Calculated properties

## Sr2TaNb4O9 (P4/mmm)
r2SCAN results
average volume per atom: 13.0 Å³ per atom

## Gd2H2Br3Cl (P3m1)
r2SCAN+rVV10 results
average volume per atom: 21.9 Å³ per atom